With r2SCAN, we obtain for rubidium metaarsenite (space group Pbcm, No. 57) a nearest neighbours (As–O) of 1.69 Å and a nearest neighbours (Rb–O) of 2.84 Å.
With r2SCAN, we obtain for NbNiAs2 (space group Pnma) a nearest neighbours (Ni–As) of 2.37 Å and a nearest neighbours (Nb–As) of 2.62 Å.
Calculations on Na₄Al₃Si₃O₁₂I (space group P4̄3n, No. 218) with r2SCAN yield a nearest neighbours (Si–O) of 1.62 Å, a nearest neighbours (Al–O) of 1.74 Å, a nearest neighbours (Na–O) of 2.34 Å and a nearest neighbours (Na–I) of 3.10 Å.
Calculations on AgNiAuO₄ (space group Imma, No. 74) with r2SCAN+U yield a nearest neighbours (Au–O) of 2.02 Å, a nearest neighbours (Ni–O) of 2.02 Å and a nearest neighbours (Ag–O) of 2.19 Å.
With r2SCAN, we obtain for double perovskite Ba₂CaTeO₆ a nearest neighbours (Te–O) of 1.93 Å, a nearest neighbours (Ca–O) of 2.27 Å and a nearest neighbours (Ba–O) of 2.98 Å.
With r2SCAN+rVV10, we obtain for ScAlSe3 (space group Ama2) a nearest neighbours (Al–Se) of 2.35 Å and a nearest neighbours (Sc–Se) of 2.65 Å.
Calculations on GaSe2 (space group P1) with r2SCAN+rVV10 yield a nearest neighbours (Ga–Se) of 2.33 Å and a nearest neighbours (Se–Se) of 2.41 Å.
Calculations on TmCuB₅O₁₀ (space group Ibam, No. 72) with r2SCAN yield a nearest neighbours (B–O) of 1.34 Å, a nearest neighbours (Cu–O) of 1.97 Å and a nearest neighbours (Tm–O) of 2.22 Å.
Calculations on hexavanadium tridecaoxide (space group Cm, No. 8) with r2SCAN+U yield a nearest neighbours (V–O) of 1.64 Å.
With r2SCAN+rVV10, we obtain for Ag2IF·H2O (space group P21) a nearest neighbours (O–H) of 0.99 Å, a nearest neighbours (H–F) of 1.53 Å, a nearest neighbours (Ag–O) of 2.30 Å, a nearest neighbours (Ag–F) of 2.34 Å and a nearest neighbours (Ag–I) of 2.77 Å.
Calculations on Ba₃Nb₄O₁₂ (space group Im3̄m, No. 229) with r2SCAN yield a nearest neighbours (Nb–O) of 2.03 Å and a nearest neighbours (Ba–O) of 2.82 Å.
With r2SCAN, we obtain for CaBiO3 (space group R3) a nearest neighbours (Bi–O) of 2.11 Å and a nearest neighbours (Ca–O) of 2.27 Å.
With r2SCAN+rVV10, we obtain for UIBr₃ (space group C2/m, No. 12) a nearest neighbours (U–Br) of 2.65 Å and a nearest neighbours (U–I) of 3.03 Å.
Calculations on LaAuS₂ (space group Pnnm, No. 58) with r2SCAN+rVV10 yield a nearest neighbours (Au–S) of 2.32 Å and a nearest neighbours (La–S) of 2.91 Å.
With r2SCAN, we obtain for Ba₃CaRuO₆ (space group R3̄c, No. 167) a nearest neighbours (Ru–O) of 2.04 Å, a nearest neighbours (Ca–O) of 2.36 Å and a nearest neighbours (Ba–O) of 2.69 Å.
With r2SCAN, we obtain for Ca2Cu2HfS5 (space group C2/m) a nearest neighbours (Cu–S) of 2.29 Å, a nearest neighbours (Hf–S) of 2.55 Å and a nearest neighbours (Ca–S) of 2.82 Å.
Calculations on Rb₂AgBr₃ (space group Pnma, No. 62) with r2SCAN+rVV10 yield a nearest neighbours (Ag–Br) of 2.69 Å and a nearest neighbours (Rb–Br) of 3.36 Å.
With r2SCAN, we obtain for Li₂SeO₄·H₂O (space group P2₁, No. 4) a nearest neighbours (H–O) of 0.97 Å, a nearest neighbours (Se–O) of 1.64 Å and a nearest neighbours (Li–O) of 1.92 Å.
With r2SCAN+rVV10, we obtain for tin sesquiselenide (space group P3̄m1, No. 164) a nearest neighbours (Sn–Se) of 2.74 Å.
With r2SCAN, we obtain for ilmenite sodium metaantimonate (space group R3̄, No. 148) a nearest neighbours (Sb–O) of 1.98 Å and a nearest neighbours (Na–O) of 2.31 Å.
Calculations on scandium oxyiodide (space group C2/m, No. 12) with r2SCAN+rVV10 yield a nearest neighbours (Sc–O) of 2.07 Å and a nearest neighbours (Sc–I) of 2.89 Å.
Calculations on ZrCuSiAs (space group P4/nmm, No. 129) with r2SCAN yield a nearest neighbours (Cu–As) of 2.50 Å, a nearest neighbours (Si–Si) of 2.58 Å and a nearest neighbours (Zr–As) of 2.77 Å.
Calculations on LuBi₂O₄Br (space group P4/mmm, No. 123) with r2SCAN yield a nearest neighbours (Bi–O) of 2.22 Å, a nearest neighbours (Lu–O) of 2.35 Å and a nearest neighbours (Bi–Br) of 3.47 Å.
Calculations on FeSb2O4 (space group P42/mbc) with r2SCAN+U yield a nearest neighbours (Sb–O) of 1.94 Å and a nearest neighbours (Fe–O) of 2.11 Å.
Calculations on Sr₃Lu₄O₉ (space group R3, No. 146) with r2SCAN yield a nearest neighbours (Lu–O) of 2.16 Å and a nearest neighbours (Sr–O) of 2.49 Å.
Calculations on ZnInAlF₆ (space group Imma, No. 74) with r2SCAN yield a nearest neighbours (Al–F) of 1.79 Å, a nearest neighbours (Zn–F) of 2.02 Å and a nearest neighbours (In–F) of 2.48 Å.
Calculations on Sr₄PbI₄ (space group C2/m, No. 12) with r2SCAN+rVV10 yield a nearest neighbours (Sr–Pb) of 3.17 Å and a nearest neighbours (Sr–I) of 3.36 Å.
Calculations on Ag₃Sc₃HfS₈ (space group C2/m, No. 12) with r2SCAN yield a nearest neighbours (Ag–S) of 2.49 Å, a nearest neighbours (Hf–S) of 2.55 Å and a nearest neighbours (Sc–S) of 2.58 Å.
Calculations on Cs2Zn3S4 (space group Ibam) with r2SCAN+rVV10 yield a nearest neighbours (Zn–S) of 2.32 Å and a nearest neighbours (Cs–S) of 3.52 Å.
Calculations on demicheleite-(I) (bismuth thioiodide) (space group Pnma, No. 62) with r2SCAN+rVV10 yield a nearest neighbours (Bi–S) of 2.60 Å and a nearest neighbours (Bi–I) of 3.21 Å.
With r2SCAN, we obtain for BiCuO3 (space group Pnma) a nearest neighbours (Cu–O) of 1.80 Å and a nearest neighbours (Bi–O) of 2.21 Å.
With r2SCAN, we obtain for B-type AlP3O9 (space group P21/c) a nearest neighbours (P–O) of 1.48 Å and a nearest neighbours (Al–O) of 1.86 Å.